[r²SCAN+rVV10] triclinic C₂₀H₂₃N₃O₆S₂ [P1]: effective mass mn* for electrons 2° away from the a axis = 8.6 m₀, me* at 4° from b = 20 m₀